Calculated properties

At the r2SCAN level, Ba3ZnO4 in R3m shows an electronic permittivity by r2SCAN of 3.76.
At the r2SCAN, from the optical spectrum level, BaAgO2 in P4/mmm shows a plasma energy of the free electrons of 4.29 eV.
At the PBEsol level, Ba2GaSiC6 in P-6m2 shows a density of 4.55 g/cm³ and a states at Fermi level of 0.23 per eV per atom.
At the r2SCAN level, LuNiPb in F-43m shows a theoretical band gap of 0.00 eV.
According to PBEsol+U, LiCu5Be(BF4)F12 in P1 has a static dielectric constant of 6.0.
According to r2SCAN, Tl3SbO4 in P63 has a hole mass in the heaviest direction of 3.43 mₑ, a holes' distance to the next band at their edge of 0.11 eV, an electrons' least distance to the next band, among the states near their edge of 0.50 eV, a holes' least distance to the next band, among the states near their edge of 0.03 eV, a distance from the electrons' edge to the other spin's of 0.00 eV and a distance from the holes' edge to the other spin's of 0.00 eV.
According to r2SCAN+rVV10, Tl2Mo2O7 in C2/c has a density of 6.01 g/cm³, an energy above competing phases of 43 meV/atom and a cohesive energy of 5.15 eV/atom.
At the anisotropic Eliashberg theory in PBEsol level, ScSe in P63/mmc shows a superconducting temperature by anisotropic Eliashberg theory of 0.1 K.
According to r2SCAN+rVV10, NaTlAl2Te4 in I422 has a lowest optical vibration at Γ of 32 cm⁻¹, a highest vibration at Γ, with the longitudinal shift of 343 cm⁻¹ and a mean frequency of the polar vibrations of 48 cm⁻¹.
According to r2SCAN, HfTaB4 in Immm has a density of 11.79 g/cm³, an energy above competing phases of 23 meV/atom, a cohesive energy of 7.40 eV/atom and a states at Fermi level of 0.21 per eV per atom.
At the r2SCAN+rVV10 level, Li2Si5O11 in P21/c shows a formation energy of -2.93 eV/atom.
According to r2SCAN+rVV10, Hg(IO3)2 in P21 has a net magnetic moment of 0.00 μB/atom.